Calculated properties

With DFT-r2SCAN, we obtain for Y₄GaGe₃ (Pmm2) an electrons per atom (filled shells, Ge 4s) of 1.3, a band centre from the Fermi level (filled shells, Ge 4s) of -8.76 eV, an electrons per atom (filled shells, Ge 4p) of 3.0 and a band centre from the Fermi level (filled shells, Ge 4p) of -2.70 eV.
Calculations on PdAuGa₄ (I4₁/amd) with DFT-r2SCAN yield an electrons per atom (filled shells, Pd 4d) of 9.2, a band centre from the Fermi level (filled shells, Pd 4d) of -3.98 eV, an electrons per atom (filled shells, Au 5d) of 9.5, a band centre from the Fermi level (filled shells, Au 5d) of -5.69 eV, an electrons per atom (filled shells, Ga 4s) of 1.2 and a band centre from the Fermi level (filled shells, Ga 4s) of -6.43 eV.
With r²SCAN+rVV10, we obtain for Na₄PbGe₂Se₆ (C2) an electrons per atom (filled shells, Se 4p) of 4.8 and a band centre from the valence band top (filled shells, Se 4p) of -2.03 eV.
With r²SCAN+rVV10, we obtain for NiSe₄S₂Br₂ (P-1) an electrons per atom (filled shells, Ni 3d) of 8.8, a band centre from the valence band top (filled shells, Ni 3d) of -1.30 eV, an electrons per atom (filled shells, Se 4p) of 3.9, an electrons per atom (filled shells, S 3p) of 4.2, an electrons per atom (filled shells, Br 4p) of 5.4 and a band centre from the valence band top (filled shells, Br 4p) of -2.73 eV.
Calculations on Cu₇Si (Fm-3m) with DFT-r2SCAN yield an electrons per atom (filled shells, Cu 3d) of 9.8, a band centre from the Fermi level (filled shells, Cu 3d) of -3.35 eV, an electrons per atom (filled shells, Si 3p) of 3.4 and a band centre from the Fermi level (filled shells, Si 3p) of -4.64 eV.
With DFT-r2SCAN, we obtain for Sc2Au4ZnSn (R-3m) an electrons per atom (filled shells, Sc 3d) of 2.0, a band centre from the Fermi level (filled shells, Sc 3d) of -2.65 eV, an electrons per atom (filled shells, Au 5d) of 9.7, a band centre from the Fermi level (filled shells, Au 5d) of -5.10 eV, an electrons per atom (filled shells, Zn 3d) of 10 and a band centre from the Fermi level (filled shells, Zn 3d) of -7.61 eV.
With DFT-r2SCAN, we obtain for Cs₄CaPb₃F₁₂ (Im-3m) an electrons per atom (filled shells, F 2p) of 5.7 and a band centre from the valence band top (filled shells, F 2p) of -3.51 eV.
Calculations on Ba₃Cr₂PuO₉ (P-3m1) with r²SCAN+U yield an electrons per atom (filled shells, Ba 5p) of 5.9, a band centre from the valence band top (filled shells, Ba 5p) of -11.08 eV, an electrons per atom (filled shells, Cr 3d) of 4.1, a band centre from the valence band top (filled shells, Cr 3d) of -2.36 eV, an electrons per atom (filled shells, Pu 6d) of 1.8 and a band centre from the valence band top (filled shells, Pu 6d) of -4.22 eV.
With DFT-r2SCAN, we obtain for SrAgAs (P-62m) an electrons per atom (filled shells, Ag 4d) of 9.9, a band centre from the Fermi level (filled shells, Ag 4d) of -4.74 eV, an electrons per atom (filled shells, As 4s) of 1.8, a band centre from the Fermi level (filled shells, As 4s) of -10.62 eV, an electrons per atom (filled shells, As 4p) of 4.6 and a band centre from the Fermi level (filled shells, As 4p) of -2.31 eV.
With r²SCAN+rVV10, we obtain for Eu₄OI₆ (P6₃mc) an electrons per atom (filled shells, I 5p) of 5.3 and a band centre from the valence band top (filled shells, I 5p) of -4.20 eV.
Calculations on NbRhPtCu (I-4m2) with DFT-r2SCAN yield an electrons per atom (filled shells, Cu 3d) of 9.7 and a band centre from the Fermi level (filled shells, Cu 3d) of -2.97 eV.
Calculations on C₁₈H₂₄CuN₂O₁₆S₂ (P-1) with r²SCAN+rVV10 yield an electrons per atom (filled shells, N 2p) of 3.8, a band centre from the valence band top (filled shells, N 2p) of -5.21 eV, an electrons per atom (filled shells, H 1s) of 0.5, a band centre from the valence band top (filled shells, H 1s) of -6.84 eV, an electrons per atom (filled shells, Cu 3d) of 9.2 and a band centre from the valence band top (filled shells, Cu 3d) of -1.87 eV.
With r²SCAN+rVV10, we obtain for β-lithium aluminium hydride an electrons per atom (filled shells, Al 3p) of 1.8, a band centre from the valence band top (filled shells, Al 3p) of -2.68 eV, an electrons per atom (filled shells, H 1s) of 1.3 and a band centre from the valence band top (filled shells, H 1s) of -2.30 eV.
Calculations on TiVGaC (P-6m2) with DFT-r2SCAN yield an electrons per atom (filled shells, Ti 3d) of 2.8, a band centre from the Fermi level (filled shells, Ti 3d) of -2.59 eV, an electrons per atom (filled shells, V 3d) of 3.9, a band centre from the Fermi level (filled shells, V 3d) of -2.58 eV, an electrons per atom (filled shells, Ga 4s) of 1.2 and a band centre from the Fermi level (filled shells, Ga 4s) of -6.31 eV.
Calculations on MgZnO₂ (I-42d) with DFT-r2SCAN yield an electrons per atom (filled shells, Zn 3d) of 9.9, a band centre from the valence band top (filled shells, Zn 3d) of -4.13 eV, an electrons per atom (filled shells, O 2p) of 5.5 and a band centre from the valence band top (filled shells, O 2p) of -2.15 eV.
Calculations on Zr₆PdZn (I4/mmm) with DFT-r2SCAN yield an electrons per atom (filled shells, Zr 4d) of 3.1, a band centre from the Fermi level (filled shells, Zr 4d) of -1.52 eV, an electrons per atom (filled shells, Pd 4d) of 9.3, a band centre from the Fermi level (filled shells, Pd 4d) of -3.66 eV, an electrons per atom (filled shells, Zn 3d) of 9.9 and a band centre from the Fermi level (filled shells, Zn 3d) of -7.42 eV.
Calculations on Y₆RuIn₂ (Pmm2) with DFT-r2SCAN yield an electrons per atom (filled shells, In 5p) of 2.6 and a band centre from the Fermi level (filled shells, In 5p) of -1.55 eV.
Calculations on GdY3O6 (C2) with DFT-r2SCAN yield an electrons per atom (filled shells, O 2p) of 4.9 and a band centre from the valence band top (filled shells, O 2p) of -1.47 eV.
Calculations on Li₂ScAsSe₄ (P2/m) with DFT-r2SCAN yield an electrons per atom (filled shells, Sc 3d) of 1.6, an electrons per atom (filled shells, As 4s) of 1.9, a band centre from the valence band top (filled shells, As 4s) of -10.07 eV, an electrons per atom (filled shells, As 4p) of 2.6, an electrons per atom (filled shells, Se 4p) of 4.8 and a band centre from the valence band top (filled shells, Se 4p) of -2.47 eV.
With r²SCAN+rVV10, we obtain for Cs2YbBrCl3 (I4mm) an electrons per atom (filled shells, Br 4p) of 5.6, a band centre from the valence band top (filled shells, Br 4p) of -4.93 eV, an electrons per atom (filled shells, Cl 3p) of 5.6 and a band centre from the valence band top (filled shells, Cl 3p) of -5.92 eV.
With r²SCAN+U, we obtain for Cu₂Fe₃P₆TeO₂₄ (P1) an electrons per atom (filled shells, Te 5s) of 0.7, a band centre from the valence band top (filled shells, Te 5s) of -13.61 eV, an electrons per atom (filled shells, Te 5p) of 1.3, a band centre from the valence band top (filled shells, Te 5p) of -9.80 eV, an electrons per atom (filled shells, O 2p) of 5.0 and a band centre from the valence band top (filled shells, O 2p) of -4.72 eV.
With DFT-r2SCAN, we obtain for CaPdAuGe (P4/nmm) an electrons per atom (filled shells, Ge 4p) of 3.2 and a band centre from the Fermi level (filled shells, Ge 4p) of -3.41 eV.
With DFT-r2SCAN, we obtain for Tl₂Cr₂GeS₆ (C2/m) an electrons per atom (filled shells, Tl 6s) of 1.8, a band centre from the valence band top (filled shells, Tl 6s) of -4.88 eV, an electrons per atom (filled shells, Tl 6p) of 0.9, an electrons per atom (filled shells, Cr 3d) of 4.7, a band centre from the valence band top (filled shells, Cr 3d) of -2.18 eV and an electrons per atom (filled shells, Ge 4s) of 1.3.
Calculations on MgTaFe4 (F-43m) with DFT-r2SCAN yield an electrons per atom (filled shells, Ta 5d) of 4.3, a band centre from the Fermi level (filled shells, Ta 5d) of -2.42 eV, an electrons per atom (filled shells, Fe 3d) of 6.8 and a band centre from the Fermi level (filled shells, Fe 3d) of -2.34 eV.